DFT results

We ran r²SCAN+rVV10 on the 119Sn Mössbauer spectrum of BaSnP in P4/nmm and found that its isomer shift against CaSnO3 or SnO2 (Sn) is 2.41 mm/s, its quadrupole splitting (Sn) is 2.04 mm/s, its field gradient Vzz (Sn) is -24.6 ×10²¹ V/m² and its field gradient's asymmetry (Sn) is 0.00.
When La4Cu3O4Se4 in I-42m, no. 121 is calculated with r2SCAN, the states at the Fermi level per eV per atom of its element (La 5d) is 0.047, the states at the Fermi level per eV per atom of its element (La 4f) is 0.023, the states at the Fermi level per eV per atom of its element (Cu 3d) is 0.63, the states at the Fermi level per eV per atom of its element (O 2p) is 0.048 and the states at the Fermi level per eV per atom of its element (Se 4p) is 0.68.
When C12H9ClN2O4 in P-1, no. 2 is calculated with r²SCAN+rVV10, the field gradient Vzz (Cl) is 0.86 ×10²¹ V/m², the field gradient's asymmetry (Cl) is 0.58, the quadrupole coupling size (Cl) is 1.70 MHz and the highest NQR line (Cl) is 0.894 MHz.
We ran r2SCAN on Mg2AgZn in Pmmm and found that its states at the Fermi level per eV per atom of its element (Ag 4d) is 0.024 and its states at the Fermi level per eV per atom of its element (Zn 3d) is 0.004.
When Y4HfIr5 in P4/mmm, no. 123 is calculated with r2SCAN, the interband ε2 (0.5 eV) is 109, the interband ε2 (0.75 eV) is 61, the interband ε2 (1 eV) is 41, the interband ε2 (1.25 eV) is 29, the interband ε2 (1.5 eV) is 18 and the interband ε2 (2 eV) is 11.
We ran r2SCAN on HfTiAl6 in P4/mmm and found that its resistivity times mean free path along worst axis is 9.75 ×10⁻¹⁶ Ω m².
We ran r2SCAN on Sr5In6 in P-6m2, no. 187 and found that its volume is 33.2 Å³/atom.
We ran r2SCAN on Tb3Co3Ga in Cmcm, no. 63 and found that its electrons per atom (filled shells, Tb 5d) is 2.2, its band centre from the Fermi level (filled shells, Tb 5d) is -2.00 eV, its electrons per atom (filled shells, Co 3d) is 7.8, its band centre from the Fermi level (filled shells, Co 3d) is -2.06 eV, its electrons per atom (filled shells, Ga 4s) is 1.2 and its band centre from the Fermi level (filled shells, Ga 4s) is -6.96 eV.